DFT results

We ran MACE-MPA-0 (machine-learned potential) on an O_N center (site 3 of 4) in alpha-germanium(IV) nitride (1/16 substitution) and found that its ΔE_sub is -1.83 eV.
When Si substituting for Al (4-fold site) in CaInAl2As in P3m1 (1 in 12) is calculated with DFT (PBE), the ΔE_sub is 0.47 eV.
When an Al_Sn center in IrSn₂ in Fm3̄m (1/16 substitution) is calculated with DFT (PBEsol) (remark: doubtful), the ΔE_sub is -0.32 eV.
When a Se_As center in InGa₂P₂As in Imm2 (1/5 substitution) is calculated with DFT (PBEsol), the ΔE_sub is 0.27 eV.
We ran r2SCAN meta-GGA on a Ga_Si center (next to 4 Si) in ordered Si₀.₅Ge₀.₅ in P3̄m1 (doped at 1 in 16, biaxially strained by -1.2% in the (0001) plane) (remark: doubtful: it includes the strain energy of another functional's geometry) and found that its ΔE_sub is 0.39 eV.
We ran SevenNet-l3i5 (machine-learned potential) on a Ru_Os center in ThOs₂Si₂ in I4/mmm (1/10 substitution) and found that its ΔE_sub is -0.46 eV.
When an Au_Pd center in LiPd₂Sn in Fm3̄m (1/16 substitution) is calculated with DFT (PBE), the ΔE_sub is 0.60 eV.
When a Ga_Ge center (site 1 of 3) in ordered Ge₁.₅Si₁.₅N₄ in Cc (1/6 substitution) is calculated with DFT (PBEsol), the ΔE_sub is 0.96 eV.
We ran r2SCAN meta-GGA on In substituting for Ge in CaHgGeSe3 in P-6 (1 in 6) and found that its ΔE_sub is -0.64 eV.
We ran DFT (PBEsol) on Ba substituting for K in KO3Cl phase II in R3m (1 in 7) and found that its ΔE_sub is 0.28 eV.
We ran PBE+D3(BJ) on As substituting for S (site 1 of 2) in MoSeS in P-3m1 (1 in 12) and found that its ΔE_sub is 1.79 eV.
We ran r²SCAN+D3(BJ) on V substituting for W (next to 5 S and 1 Te) in W4S5Te3 in Cm (1 in 8) and found that its ΔE_sub is -0.45 eV.
We ran r²SCAN+SOC on a Ga_Si center (site 2 of 2) in VSiC₂ in P3m1 (1/8 substitution) (remark: doubtful: it includes the strain energy of another functional's geometry) and found that its ΔE_sub is 1.39 eV.
When a N_C center (site 2 of 6) in TiSiC₂ in P3m1 (1/24 substitution) is calculated with r²SCAN+D3(BJ)-ATM (remark: doubtful: it includes the strain energy of another functional's geometry), the ΔE_sub is -2.55 eV.
We ran DFT (PBE) on a Mo_Mn center in manganese diboride (MnB₂) in P6/mmm (1/8 substitution) (remark: doubtful: it includes the strain energy of another functional's geometry) and found that its ΔE_sub is 0.51 eV.
We ran r2SCAN meta-GGA on C substituting for N (site 2 of 8) in Ge5SiN8 in Pm (1 in 16) and found that its ΔE_sub is 2.54 eV.
We ran PET-OMat-S (machine-learned potential) on Pb substituting for Li (6-fold site) in Li3N in P6/mmm (1 in 24) and found that its ΔE_sub is 1.93 eV.
When a Se_Sb center (site 3 of 5) in ordered Ga₀.₈Al₀.₂Sb in Cm (1/15 substitution) is calculated with DFT (PBEsol) (remark: doubtful), the ΔE_sub is -0.12 eV.
We ran DFT (PBEsol) on a Cl_S center (next to 3 Cd and 1 Mg) in MgCd₂S₂Se in Cm (at a (112̄0) biaxial strain of -2.4% (ordered structure's axes), site fraction 1/8) and found that its ΔE_sub is 0.72 eV.
We ran DFT (PBEsol) on Ba substituting for Y in LaYO3 in R32 (1 in 6) and found that its ΔE_sub is 4.26 eV.
When a Si_N center (site 6 of 6) in In₂GaAl₃N₆ in P3m1 (1/18 substitution) is calculated with r²SCAN+D3(BJ)-ATM (remark: doubtful: it includes the strain energy of another functional's geometry), the ΔE_sub is 5.49 eV.
We ran PET-MAD-S 1.6 (machine-learned potential) on an Al_Si center (site 3 of 15) in ordered Ge₀.₀₆₂₅Si₀.₉₃₇₅ in Cm (1/45 substitution) and found that its ΔE_sub is 0.39 eV.
We ran PET-MAD-S 1.6 (machine-learned potential) on Al substituting for Cd in Mg2CdPAs in P3m1 (1 in 6) and found that its ΔE_sub is -0.58 eV.
We ran PET-OMAD-S (machine-learned potential) on Mg substituting for Ga in GaSb in P3m1 (1 in 18) and found that its ΔE_sub is 0.22 eV.
We ran PET-MAD-S 1.6 (machine-learned potential) on a Hf_Ti center in ordered Zr₀.₅Ti₀.₅Si₂ in Amm2 (1/5 substitution) and found that its ΔE_sub is 0.02 eV.
We ran DFT (PBEsol) on a Na_Mg center in ilmenite magnesium metastannate (1/8 substitution) and found that its ΔE_sub is 4.66 eV.
We ran MACE-MPA-0+D3(BJ) (machine-learned potential) on an As_Te center (site 1 of 5) in BiSb₃STe₅ in R3m (1/20 substitution) and found that its ΔE_sub is 0.53 eV.
We ran AM05 on a Se_S center (site 2 of 4) in ordered ZnS₀.₈Te₀.₂ in Cm (1/12 substitution) (remark: doubtful: it includes the strain energy of another functional's geometry) and found that its ΔE_sub is 0.42 eV.
We ran PET-MAD-S 1.6 (machine-learned potential) on a Ge_Al center (site 2 of 3) in Ga₄Al₃As₇ in Cm (1/6 substitution) and found that its ΔE_sub is 1.36 eV.
We ran PET-MAD-S 1.6+D3(BJ) (machine-learned potential) on a Sb_S center (site 2 of 2) in Zr₃S₂Se₄ in R3 (1/8 substitution) and found that its ΔE_sub is 3.07 eV.
We ran r2SCAN meta-GGA on Sn substituting for Ga (site 1 of 2) in InGa2P3 in P3m1 (1 in 8) (remark: doubtful) and found that its ΔE_sub is 1.76 eV.
When B substituting for Si in stishovite (SiO2) in P42/mnm (1 in 8) is calculated with r2SCAN meta-GGA (remark: doubtful), the ΔE_sub is 5.44 eV.